## InP (F-43m), Ge on In's site at the In core of the perfect 60° dislocation, Burgers vector 1/2⟨110⟩, line along ⟨110⟩, glide plane (111), core structure: glide set, with a 5/7 ring and a single period, one defect per 16.7 Å of line
HSE06 on r2SCAN geometries results
remark: not checked against measurements; includes the potential of a charged line, which depends on the cell
ε(+1/-1) − E_VBM,bulk at the core: 0.86 eV

## SiC (F-43m), Ga on Si's site at the perfect screw dislocation, Burgers vector 1/2⟨110⟩, line along ⟨110⟩, core structure: glide set, reconstructed with a double period, one defect per 12.3 Å of line
r2SCAN results
remark: not checked against measurements
ε(+1/0) − E_VBM,bulk at the core: 0.60 eV
ε(0/-1) − E_VBM,bulk at the core: 0.74 eV
charge transition level ε(0/-1) in the bulk, relative to the VBM: 0.17 eV

## germanium (Ge) (Fd-3m), Bi substituting for Ge at an undissociated screw dislocation, Burgers vector 1/2⟨110⟩, line along ⟨110⟩, core structure: glide set, reconstructed with a double period, one defect per 16.1 Å of line
r2SCAN results
remark: not checked against measurements
ε(+1/0) − E_VBM,bulk at the core: 0.11 eV

## zinc oxide (ZnO) (P6_3mc), Zn vacancy at the threading screw (c-type) dislocation, Burgers vector b = [0001], ξ ∥ [0001], most stable core structure found, defect spacing of 10.4 Å along the dislocation line
HSE06 on r2SCAN geometries results
remark: not checked against measurements
charge transition level ε(-1/-2) in the bulk, relative to the VBM: 0.91 eV